Q: What does LAK with a full core hole on r²SCAN geometries give for an O atom (neighbours Ga at 1.85 Å (which has 4 O), Zn at 1.96 Å (4 O), Zn at 2.03 Å (4 O), In at 2.35 Å (6 O)) in InGaZnO$_4$ with an amorphous structure (quenched, defect-free, sample ID 3, 1 eV broadening applied, energy calibrant: measured ZnO peak) (remark: such values missed their lab check; a learned potential made the glass)?
A: The O K-edge XANES onset energy at σ = 0.25 Mb is 532.32 eV, the intensity-weighted mean energy of the O K-edge absorption (528–548 eV) is 538.35 eV, the photon energy of the 1st of 3 absorption maxima at the oxygen K edge is 534.5 eV, the O K-edge XAS peak position (peak 2 of 3) is 537.0 eV and the energy of the 3rd of 3 absorption maxima at the oxygen K edge is 546.5 eV.

Q: What does detailed balance with unit sticking on optB88-vdW//rev-vdW-DF2 give for cyclo-[C(CH(CH$_3$)$_2$)CH$_2$CH$_2$C(CH$_3$)CHCH] on Ru(0001) (remark: the same calculation in rev-vdW-DF2 missed its lab check on binding energies)?
A: The log10 k$_{des}$(200 °C) in s⁻¹ is -6.4, the log10 k$_{des}$(300 °C) in s⁻¹ is -2.0 and the log10 k$_{des}$(400 °C) in s⁻¹ is 1.1.

Q: What does r²SCAN+rVV10 give for HBr on fluorinated anatase TiO$_2$(101), 5.2 terminal + 5.2 bridging F per nm² (coverage 0.86 × 10¹⁴ cm⁻², molecular state)?
A: The q$_{ads}$ (Bader, net) is 0.03 e and the vacuum level shift ΔE$_{vac}$ due to adsorption is 0.05 eV.

Q: What does transition-state theory on optB88-vdW//r²SCAN+rVV10 give for tetrakis(ethylmethylamido)hafnium adsorbed on a full inhibitor layer of acetylacetone (enol) (bound by Hacac + OH* → C5H7O2* + H2O; 3.3 per nm²) on amorphous HfO$_2$ with 6.7 OH per 100 Å² of surface (slab cell with a surface area of 1.19 nm²) (remark: not checked against measurements; crowded by its periodic images; one patch of a glass that a learned potential made; with estimated vibrations)?
A: The common logarithm of k$_{des}$ in s⁻¹ for the molecularly adsorbed species leaving intact at 150 °C is 8.9, the common logarithm of k$_{des}$ in s⁻¹ for the molecularly adsorbed species leaving intact at 250 °C is 11.1 and the common logarithm of k$_{des}$ in s⁻¹ for the molecularly adsorbed species leaving intact at 350 °C is 12.6.

Task: estimate the ωB97M-V//ωB97X-D3(BJ) result for the gas-phase dissociation ZrMeCl⁻ → ZrCl + CH3⁻ (remark: not checked against measurements; a ground state's spin is unsure).
Answer: 0 K dissociation energy 4.17 eV

Task: estimate the LAK on r²SCAN geometries result for an O atom (bonded to 3 Ga; 3.02 Å from the defect) at interstitial H (charge -1; as H on metal; nearest metals Ga at 1.6 Å, Ga at 2.0 Å, Ga at 2.7 Å, Ga at 2.8 Å and Ga at 3.2 Å) in Ga$_2$O$_3$ with an amorphous structure (remark: such values missed their lab check; a learned potential made the glass; usually not the lowest form at this charge).
Answer: ¹⁷O quadrupolar coupling constant C_Q 3.92 MHz

Task: estimate the ωB97M-V//r²SCAN+rVV10 result for the reaction Zr* + TMEDA(g) → Zr(TMEDA)* (TMEDA = tetramethylethylenediamine) at a top Zr atom (originally bonded to 6 F) on β-ZrF$_4$ (100) facet (A = 1.54 nm² per surface cell) (remark: not checked against measurements).
Answer: reaction energy of the ligand uptake step -2.19 eV

Task: estimate the DFT-HSE06 result for Ge on As's site in CuAu-ordered GaAlAs2 (P-4m2) (an ordered alloy).
Answer: nearest-neighbour distance d$_{NN}$ of Ge (neighbour: Al), charge 0 2.43 Å and displacement of Ge from the lattice site in charge state 0 0.06 Å

Q: What does RPBE//rev-vdW-DF2 give for the reaction Sc(N(CH3)2)3* + H* → Sc(N(CH3)2)2* + HN(CH3)2* on Al/Sc-terminated Al3Sc(111) (remark: the saddle is only one stage's, and another may be higher; DFT didn't follow the whole path)?
A: The activation barrier with respect to the separately adsorbed reactants is 0.94 eV.

Q: What does DFT-HSE06 give for As on Si's site next to N on O's site in α-quartz SiO2 (P3221) (charge -1, spin 1/2, about C1 symmetry, nucleus: N with 1 Si at 1.64 Å and 1 As at 1.70 Å, part of the defect, 1.7 Å from the atom with the most spin) (remark: this charge is never the stable one)?
A: The isotropic part of the nitrogen-14 hyperfine tensor is 8.59 MHz, the b(¹⁴N) in A∥ = a + 2b is 6.14 MHz, the quadrupolar coupling constant C$_Q$ for nitrogen-14 is 3.04 MHz, the quadrupole asymmetry parameter is 0.31, the net unpaired spin inside the atomic Voronoi polyhedron is 0.099 electrons and the N$_s$↑ − N$_s$↓ in the atom's PAW sphere is 0.004 electrons.

Task: estimate the r²SCAN with semicore states result for a Zn atom (bonded to 4 O at 1.91 to 2.05 Å) in amorphous In-Zn-O with In:Zn = 1:3 (defect-free, melt-quenched sample 1) (remark: such values missed their lab check; a learned potential made the glass).
Answer: ⁶⁷Zn NQCC (C_Q) 21.8 MHz

Q: What does RPBE-D3//r²SCAN+rVV10 give for HBr adsorbed on hydroxylated bixbyite Y2O3(111), with 3.1 bridging OH per nm² (coverage 0.52 per nm², intact) (remark: not checked against measurements; at best metastable, as a reacted form is lower in r2SCAN+rVV10)?
A: The E$_{slab}$+ads − E$_{slab}$ − E$_{ads}$,free is -0.29 eV.

Task: estimate the r²SCAN-D4//ωB97X-D3(BJ) result for the gas-phase dissociation S(OMe)2 → S(OMe) + OCH3 (remark: not checked against measurements).
Answer: bond strength (BDE, 0 K) 2.50 eV

Q: What does PBE0-D3(BJ)//ωB97X-D3(BJ) give for the gas-phase dissociative electron attachment e⁻ + SiClI → SiCl⁻ + I (remark: not checked against measurements)?
A: The 0 K thermochemical threshold energy is 1.67 eV.

Task: estimate the harmonic transition-state theory on optB88-vdW//rev-vdW-DF2 result for the reaction Ti(NH)I* → Ti(HI)N* on N/Ti-terminated TiN(100) (remark: the same calculation in rev-vdW-DF2 missed its lab check on barriers).
Answer: 200 °C forward rate constant, log10(k/s⁻¹) -17.9, 300 °C forward rate constant, log10(k/s⁻¹) -12.4, 400 °C forward rate constant, log10(k/s⁻¹) -8.6 and log10(k$_{rev}$/s⁻¹) at 300 °C 10.5

Q: What does PBEsol on r²SCAN+rVV10 geometries give for perovskite SrHfO3 with 1 Ta for Hf and 1 N for O in 8 formula units (lowest arrangement found, stress-free, space group P1, pseudocubic axes a ≤ b ≤ c) (remark: not checked against measurements)?
A: The average a-axis dynamical effective charge of tantalum is 6.34 e, the bb component of the Born effective charge tensor averaged over Ta sites is 6.36 e, the mean Born effective charge Z*$_{cc}$ of Ta is 7.06 e, the average a-axis dynamical effective charge of oxygen is -2.82 e, the bb component of the Born effective charge tensor averaged over O sites is -2.83 e and the mean Born effective charge Z*$_{cc}$ of O is -2.73 e.

Q: What does RPBE//rev-vdW-DF2 give for N(CH$_3$)$_2$* on Al/Co-terminated CoAl(110) (remark: the same calculation in rev-vdW-DF2 missed its lab check)?
A: The ΔE$_{form}$ with CH$_4$, NH$_3$ and H$_2$ gases as the energy reference is 2.47 eV.

Task: estimate the PBE0-D3(BJ)//ωB97X-D3(BJ) result for the gas-phase ion-pair formation e⁻ + GaMe2(Me-amd) → GaMe(Me-amd)⁺ + CH3⁻ + e⁻ (Me-amd: N,N'-dimethylacetamidinato) (remark: not checked against measurements).
Answer: 0 K thermochemical threshold energy 8.41 eV

Q: What does r²SCAN+rVV10 give for the reaction Ru(tmm)(CO)3 → Ru(tmm)(CO)2* + CO (Ru(tmm)(CO)3 = tricarbonyl(trimethylenemethane)ruthenium) on (0001) surface of β-Si$_3$N$_4$ with 6.0 OH and 6.0 NH groups per square nanometre (slab cell with a surface area of 1.50 nm²) (remark: the slab has a lower form)?
A: The d$_{TS}$(Ru–O) of the bond formed in the reaction is 2.63 Å, the Ru–C separation at the saddle point for the bond that breaks is 2.67 Å and the lower bound on the magnitude of the imaginary vibrational frequency at the transition state is 106 cm^-1.

Task: estimate the RPBE result for S substituting for Si at the coincidence interface of C54 TiSi2(001) with Si-terminated 3C-SiC(111) (1 solute per 0.59 nm², 3:7 surface-cell coincidence, twist 10.7°, SiC strain 1.6% and 1%, axes set so that a < b < c) (remark: not checked against measurements; an idealized interface, with no sites tried inside the SiC).
Answer: E$_{seg}$ at the most stable segregation site, relative to a substitutional site in bulk TiSi$_2$ (negative if bound) -0.53 eV

Q: What does DFT-r2SCAN give for an O vacancy with added H near the interface of amorphous SiO2 on amorphous InGaZnO4 (model 2) (5.7 Å into the amorphous SiO2 from interface 2) (remark: one site in one model; the passivant doesn't stay bonded at the defect; its depth differs with its charge; not checked against measurements)?
A: The E$_b$(H) at E$_F$ = E$_V$ of a-InGaZnO$_4$ (vs. free H atom, E$_b$ > 0 means bound) is 4.03 eV and the E$_{bind}$ of H (isolated-atom reference, positive = stable against loss of the atom), E$_F$ at mid-gap of amorphous InGaZnO$_4$ is 3.27 eV.

Q: What does CCSD(T)//ωB97X-D3(BJ) give for gaseous Ir(C2H4)2 (name: bis(ethylene)iridium) (remark: not checked against measurements)?
A: The vertical ionisation energy (VIE) is 7.64 eV, the adiabatic electron affinity is 0.97 eV and the vertical detachment energy (VDE) of the anion is 1.48 eV.

Q: What does r²SCAN on r²SCAN+rVV10 geometries give for a Cl atom (bonded to Hf, and to Cu of the surface) of intact adsorbed HfCp2Cl2 on adsorbate-free Cu (111) facet (adsorbate coverage of 1.14 per nm²)?
A: The net Bader charge of the chlorine atom in the ground state is -0.65 e, the Bader charge on core-ionised Cl, counting the hole's positive charge is -0.04 e and the gain in QTAIM electron population of the adsorbate due to the core hole (exaggerates the charge transfer) is 0.47.

Q: What does PBEsol + Landauer transport give for the a fault with a vector of about [0.56 -0.63 0.5], which began as the Al-rich antiphase boundary on (2 1 0) with displacement vector 1/2[1 -1 1] in CsCl-type NiAl (remark: the same calculation in r2SCAN missed its lab check on pure metals' clean boundaries; it slid to another displacement vector as it relaxed)?
A: The resistance-area product is 0.205 fΩ m², the average electron reflection coefficient is 17.3 % and the Landauer conductance per unit area is 0.8443 ×10¹⁵ S/m².

Task: estimate the DFT-HSE06 result for interstitial H near the interface of amorphous Al2O3 on amorphous InGaZn4O7 (1.7 Å into the amorphous InGaZn4O7 from interface 2, bonded to 1 O at charge +1, bonded to 2 Zn at charge -1) (remark: one site in one model; one charge is only metastable; the glass itself may hold the carrier; its depth differs with its charge; this method missed its lab check; includes rebonding).
Answer: offset ΔQ of the potential energy minima in the configuration coordinate diagram, +1/-1 16.1 amu^½ Å

Q: What does scalar-relativistic PBE0 give for an isolated pair of neutral Pd and La atoms (lowest electronic state found, relative to the separate atoms) (remark: not checked against measurements)?
A: The interaction energy at a separation of 1.4 Å is 36.13 eV, the interaction energy at a separation of 1.5 Å is 21.22 eV, the interaction energy at a separation of 1.6 Å is 11.75 eV, the interaction energy at a separation of 1.8 Å is 1.858 eV, the interaction energy at a separation of 2 Å is -1.899 eV and the interaction energy at a separation of 2.2 Å is -3.095 eV.

Q: What does DD-PBE0 on HSE06 geometries give for a vacancy of O in HfSiO4 (I41/amd) (charge -1, spin 1/2, about Cs symmetry, nucleus: Si with 4 O at 1.59 to 1.64 Å, 3.16 Å from the atom with the most spin) (remark: this charge is never the stable one)?
A: The net unpaired spin inside the atomic Voronoi polyhedron is 0.008 electrons.

Q: What does r²SCAN + Boltzmann transport with a constant mean free path give for BaNb$_4$O$_6$ (No. 123) (r²SCAN geometry) (remark: not checked against measurements)?
A: The transverse orbital magnetoresistance ratio averaged over three axes for field times mean free path of 100 T nm is 1.2 %, the transverse orbital magnetoresistance ratio averaged over three axes for field times mean free path of 1000 T nm is 28 %, the orbital magnetoresistance with field parallel to current (average of three axes, B times mean free path = 100 T nm) is 0.68 % and the orbital magnetoresistance with field parallel to current (average of three axes, B times mean free path = 1000 T nm) is 8.4 %.

Q: What does transition-state theory on HSE06-D3(BJ)//r²SCAN+rVV10 give for the reaction hexyne → C6H9* + H* (by C-H scission; hexyne = 3-hexyne) on W native oxide, modeled as a-WO$_3$ with 4.1 OH/nm² (supercell area 1.46 nm², p$_{gas}$ = 10 Pa) (remark: r2SCAN+rVV10 missed its lab check on sticking probabilities; a lower path may exist; a spin crossing wasn't calculated; its electronic state is in doubt; one patch of a glass that a learned potential made; with estimated vibrations)?
A: The base-10 logarithm of the unimolecular rate constant from the adsorbed state in s⁻¹ at 250 °C is -5.4.

Q: What does ωB97M-V//ωB97X-D3(BJ) give for the breakup of the free negative ion IrCl(CO)$_2$⁻ into Ir(CO)$_2$ and Cl⁻ fragments (remark: not checked against measurements)?
A: The 0 K dissociation energy is 2.21 eV.

Q: What does DFT-PBEsol give for the band of the O-H stretch of OH bonded to Si (one mode per cell) at the reacting site after the step O-H* + MoO2Cl2 → O-MoO2Cl* + HCl on Si(100)-(2×1) with 0.5 ML OH and 0.5 ML H (one of each on every dimer, OH all on one side of the row) (A$_{cell}$ = 1.2 nm²) (remark: the product may have lower forms)?
A: The d$_{avg}$ of the bonds involved in the stretching mode is 0.974 Å.

Q: What does r²SCAN+rVV10 give for a Mg interstitial defect in InSb?
A: The Bader charge of the Mg atom in charge state +2 is 1.59 e.